Simulation summary

## Hg₃Se₄Sn (space group I4̄2m, No. 121)
MS-PBEl results
remark: doubtful: the gap is so narrow that the bands may be inverted
electron effective mass m*: 0.24 mₑ

## Cu₂GaMg (space group I4̄m2, No. 119)
DFT-LDA results
formation energy from the elements: -0.06 eV atom⁻¹

## AuK₅P₂ (space group R3̄m, No. 166)
MACE-MPA-0 (machine-learned potential) results
remark: without LO-TO splitting
maximum zone-center phonon frequency (no LO-TO splitting): 282 1/cm

## FeO₄Rb₂ (space group Cmcm, No. 63), ISPIN = 1
GGA-PBEsol results
average volume per atom: 19.4 A^3/atom

## Ta2Sb2SO (space group P-1)
GGA-PBEsol results
calculated bandgap: 0.00 eV

## BaMgAg2Nb2O8 (space group P-3)
GGA-PBEsol results
remark: doubtful
reciprocal of the direction-averaged inverse hole effective mass: 2.603 mₑ

## Nb6CuP2 (space group P-62m)
r2SCAN meta-GGA results
DOS within ~0.2 eV of E_F: 0.779 states/eV per atom
elastic stiffness constant C11: 147.0 GPa
elastic stiffness constant C12: 323.3 GPa
elastic stiffness constant C13: 143.8 GPa
elastic stiffness constant C33: 291.6 GPa
elastic stiffness constant C44: 91.25 GPa

## NiTa₃ (space group Pm3̄n, No. 223), keeping the Ta₃Pd lattice
SevenNet-0 (machine-learned potential) results
bulk modulus: 153 GPa

## Bi₂OSSr₅ (space group P4/mmm, No. 123)
TASK results
reciprocal of the direction-averaged inverse hole effective mass: 0.310 mₑ

## CuIr₆Ti₅ (space group Immm, No. 71)
MACE-MPA-0 (machine-learned potential) results
VRH shear modulus G: 85.92 GPa
Young's modulus E in the Hill approximation: 229.3 GPa
ν_H: 0.335
polycrystalline longitudinal sound velocity: 5.021 km/s
isotropic aggregate V_S: 2.503 km/s
Debye temperature derived from elastic moduli: 341.4 K

## BrCs₂IO₈ (space group I4̄m2, No. 119)
HSE06 hybrid DFT results
calculated bandgap: 4.83 eV

## CdAs2 (space group I4122)
DFT-LDA results
calculated bandgap: 0.26 eV
experiment: band gap 1.0 eV (298 K)